single silver adatom at an A-type step, with its square microfacet, on Zr(0001) / DFT (PBEsol) / energy at the lower step edge relative to the terrace: -0.408 eV
reaction Ta(NH2)Cp2* → TaCp2* + NH2* on N-terminated ε-TaN(10-11) / RPBE//rev-vdW-DF2 / activation energy (Ea) relative to the adsorbed reactant state: 0.89 eV